At the r2SCAN meta-GGA level, Nb6PtGa (space group Pm-3) shows a ΔH_f of -0.35 eV/atom.
At the r2SCAN meta-GGA level, AgAu4Zn2Al (space group R-3m) shows a wavelength of the dip in R(λ) of 510 nm and a dip reflectance of 70 %.
According to r2SCAN+U, Na4V2(PO4)3 (space group Cc) has a nearest-neighbour P–O distance of 1.53 Å, a nearest-neighbour V–O distance of 2.03 Å and a nearest-neighbour Na–O distance of 2.38 Å.
At the r2SCAN+rVV10 level, SrPdTe (space group I41md) shows an n-type DOS effective mass of 3.5 m_e, an effective conduction band density of states (300 K) of 1.6e+20 cm^-3, an energy of the next conduction band above the lowest one of 0.00 eV, a hole effective mass of 0.44 m_e, a density-of-states mass m_d* for holes of 1.3 m_e and an effective density of states at the valence band edge at 300 K of 3.5e+19 cm^-3.
According to r2SCAN meta-GGA, BaTm6Ge7O24 (space group P2_1/m) has a m_e* at 6° from the (100) plane normal of 0.44 m_e, an electron m* (∥ b) of 0.45 m_e and an electron mass 6° off the c-axis of 0.48 m_e.
According to r2SCAN meta-GGA, L21 ScCu2Ga has a number of electrons in occupied 4p states per Ga atom of 3.0 and an occupied Ga 4p band center relative to the Fermi level of -3.03 eV.
At the r2SCAN meta-GGA level, Mn2Ga2Sn (space group C2/m) shows a ρλ along the worst axis of 35.1 ×10⁻¹⁶ Ω m².
According to r2SCAN meta-GGA, Co3Rh2Pt2 (space group C2/m) has an elastic constant C11 of 363 GPa, an elastic constant C12 of 175 GPa, an elastic constant C13 of 119 GPa, an elastic constant C22 of 281 GPa, an elastic constant C23 of 223 GPa and an elastic constant C33 of 337 GPa.
According to r2SCAN meta-GGA, Y2Co2Ge2C (space group C2/m) has a bulk modulus B_0 of 117 GPa.
According to r2SCAN meta-GGA, Ni3PtGe4 (space group Pm) has a number of electrons in occupied 3d states per Ni atom of 8.9, an occupied Ni 3d band center relative to the Fermi level of -2.50 eV, a number of electrons in occupied 5d states per Pt atom of 8.9, an occupied Pt 5d band center relative to the Fermi level of -4.50 eV, a number of electrons in occupied 4s states per Ge atom of 1.5 and an occupied Ge 4s band center relative to the Fermi level of -9.25 eV.
According to r2SCAN shifted to the HSE06 gap with spin–orbit coupling, BaPbF4 (space group P4/mmm) has a zero-frequency electronic refractive index of 1.67, an electronic contribution to the dielectric constant of 2.77, an index of refraction at 589 nm of 1.69, a long-wavelength Δn of 0.005, a Δn at 589 nm of 0.005 and a V-number of 43.
At the r2SCAN meta-GGA level, Y2Au5Al8Si2 (space group Cmmm) shows a calculated E_g (with SOC) of 0.00 eV.
According to r2SCAN meta-GGA, Cu2NiO2 (space group C2/c) has an effective mass of electrons at an angle of 23° to the crystallographic a axis of 0.66 m_e, an electron effective mass at 23° from c* of 2.2 m_e and an electron m* (∥ b) of 11 m_e.
According to r2SCAN meta-GGA, CaMgSi2O6 (space group C2/c) has an n-type DOS effective mass of 0.48 m_e, an effective conduction band density of states (300 K) of 8.4e+18 cm^-3, an energy of the next conduction band above the lowest one of 2.30 eV, a hole effective mass of 6.2 m_e, a density-of-states mass m_d* for holes of 9.2 m_e and an effective density of states at the valence band edge at 300 K of 7e+20 cm^-3.
At the r2SCAN meta-GGA level, CoRu3 (space group P63/mmc) shows a largest on-site spin moment (sphere-integrated) of 1.34 Bohr magnetons.
At the HSE06 hybrid DFT level, Rb2KAlP2 (space group Ibam) shows a calculated bandgap energy of 1.64 eV.
According to r2SCAN meta-GGA, Ba4AlGe3 (space group Pmm2) has a nearest-neighbour Al–Ge distance of 2.63 Å, a d_NN(Ge–Ge) of 2.66 Å, a nearest-neighbour Ba–Ge distance of 3.46 Å and a nearest-neighbour Ba–Al distance of 3.52 Å.
At the r2SCAN meta-GGA level, Sr3Zn3Bi (space group P6_3/m) shows a mean atoms-in-molecules (AIM) charge on Sr of 1.33 e, a mean atoms-in-molecules (AIM) charge on Zn of -0.63 e and a mean atoms-in-molecules (AIM) charge on Bi of -2.10 e.
At the r2SCAN+rVV10 level, C4H20B6N2O14 (space group P-1) shows a nearest-neighbour H–O distance of 0.97 Å, a nearest-neighbour H–N distance of 1.05 Å, a nearest-neighbour C–H distance of 1.09 Å and a nearest-neighbour B–O distance of 1.34 Å.
At the r2SCAN meta-GGA level, LaNi3GaB (space group P6/mmm) shows an average interband contribution to Im(ε) in the 800–2500 nm range of 25.
According to r2SCAN meta-GGA, Sc2Mg3 (space group P4/mmm) has a magnetic moment per atom of 0.00 μB/atom.
At the HSE06 hybrid DFT level, Rb2K5O2Br3 (space group I4/mmm) shows a calculated bandgap energy of 2.15 eV.
At the r2SCAN meta-GGA level, Au8ZnGa2 (space group P-1) shows a mean atoms-in-molecules (AIM) charge on Au of -0.28 e, a mean atoms-in-molecules (AIM) charge on Zn of 0.70 e and a mean atoms-in-molecules (AIM) charge on Ga of 0.78 e.
At the r2SCAN meta-GGA level, VAlB4 (space group Immm) shows a ΔH_f of -0.40 eV/atom.